Simulation summary

We ran r2SCAN+rVV10 with HSE06 band edges on I41/a CaWO4(001) on R-3m KPrO2(10-14) (remark: 4f levels left out) and found that its valence band offset (CaWO4 relative to KPrO2) is -2.17 eV and its conduction band offset (CaWO4 relative to KPrO2) is -1.62 eV.
When Zn0.9375Mg0.0625Se/AlP on a (110) GaAs0.4375P0.5625 substrate is calculated with HSE06 + spin-orbit coupling (remark: this method failed a lab check: barrier for electrons), the conduction band offset (AlP relative to Zn0.9375Mg0.0625Se) is -0.228 eV.